First-principles data

* (100) orthorhombic ZnGeN2 surface (space group Pna21), film 13.6 angstroms in thickness: PBEsol γ_surf 1.76 J m-2
* (11-20) ordered Hf0.5Zr0.5 surface (space group P-6m2), film 4.8 angstroms in thickness: PBEsol γ_surf 1.90 J m-2
* CoNiGeSi3 (space group R3m), (11-20) surface, 5.7 Å film: SevenNet-0 (machine-learned potential) γ_surf 0.99 J m-2
* (11-20) ZnCdSeTe surface (space group R3m), film 4.3 angstroms in thickness: PBEsol γ_surf 0.28 J m-2
* LiF (space group Fm-3m), (001) surface, 13.7 Å film: PBE+D3(BJ) γ_surf 0.68 J m-2 [measured: LiF (Fm-3m): surface energy = 0.34 J/m² (experimental)]
* (001) c-TiS2 surface, film 4.9 angstroms in thickness: PET-MAD-S 1.6 (machine-learned potential) γ_surf 0.44 J m-2
* (100) Cs2Se3 surface (space group Cmc21), film 16.2 angstroms in thickness: PW91 (remark: doubtful: it includes the strain energy of another functional's geometry) γ_surf 0.15 J m-2
* (110) L10 GaMn surface, film 3.8 angstroms in thickness: AM05 (remark: doubtful: it includes the strain energy of another functional's geometry) γ_surf 1.85 J m-2
* (11-20) ordered CdSe0.5Te0.5 surface (space group P3m1), film 9.1 angstroms in thickness: MS2 (remark: doubtful: it includes the strain energy of another functional's geometry) γ_surf 0.23 J m-2
* (010) Ge2Sb2Te5 surface (space group Cm), film 9.2 angstroms in thickness: MACE-MPA-0 (machine-learned potential) γ_surf 0.14 J m-2
* (100) LaSH surface (space group P4/nmm), film 16.3 angstroms in thickness: PET-OMat-S (machine-learned potential) γ_surf 0.94 J m-2
* (100) Ga3As2Sb surface (space group I-4m2), film 6.2 angstroms in thickness: PBEsol γ_surf 0.66 J m-2
* (111) Au surface, film 21.2 angstroms in thickness: PET-MAD-S 1.6 (machine-learned potential) γ_surf 0.83 J m-2 [measured: Au (Fm-3m): mean surface energy = 1.41 J/m² (at melting point, in vacuum, zero creep)]
* (11-20) ordered Ge2.5Si0.5C surface (space group P3m1), film 7.2 angstroms in thickness: r2SCAN+D3(BJ) (remark: doubtful: it includes the strain energy of another functional's geometry) γ_surf 0.88 J m-2
* (110) body-centered tetragonal ZnO surface, film 17.6 angstroms in thickness: r2SCAN+D3(BJ) γ_surf 1.31 J m-2
* (110) CaHF surface (space group F-43m), film 9.5 angstroms in thickness: PBE (remark: doubtful: it includes the strain energy of another functional's geometry) γ_surf 0.54 J m-2
* (100) ZnLiPS4 surface (space group I-4), film 14.3 angstroms in thickness: PBEsol γ_surf 0.31 J m-2
* (100) Al3PAs2 surface (space group I-4m2), film 4.0 angstroms in thickness: PBE+D3 (remark: doubtful: it includes the strain energy of another functional's geometry) γ_surf 0.78 J m-2
* (110) ScYN2 surface (space group P4/mmm), film 11.8 angstroms in thickness: LDA (remark: doubtful: it includes the strain energy of another functional's geometry) γ_surf 1.22 J m-2
* (001) MgGeO2 surface (space group Pnma), film 5.0 angstroms in thickness: SCAN (remark: doubtful: it includes the strain energy of another functional's geometry) γ_surf 0.51 J m-2
* ZrWN2 (space group P-6m2), (11-20) surface, 7.3 Å film: r2SCAN+rVV10 (remark: doubtful: it includes the strain energy of another functional's geometry) γ_surf 1.19 J m-2
* (100) GeTiO4 surface (space group P-421m), film 9.1 angstroms in thickness: r2SCAN γ_surf 1.01 J m-2
* (001) CuSr2O3 surface (space group Immm), film 12.7 angstroms in thickness: PBE+D3 γ_surf 0.83 J m-2
* (11-20) Zn2Mg2S3Se surface (space group P3m1), film 3.9 angstroms in thickness: PBEsol γ_surf 0.44 J m-2